Q: What does r²SCAN with HSE06 band edges give for F on S's site in Sr2YAg5S6 (space group C2/m) (site 4i at 0.4 0 0.27)?
A: The free-to-bound emission linewidth at 300 K (electron capture in charge state 0) is 0.35 eV.

Task: estimate the DFT-r2SCAN result for the (110) facet of Zn2SnGeN4 (space group No. 31) (terminated by Sn over N).
Answer: surface relaxation Δz of the outer Sn atoms (relative to the slab center, outward positive) -0.19 angstrom